Calculated properties

K₂SbAs₃Te₂ in P1
functional: r2SCAN+rVV10
cell volume per atom: 32.8 Å3/atom

In₂Ba₃S₅I₂ in I4/mmm
functional: DFT-r2SCAN
cell volume per atom: 30.7 Å3/atom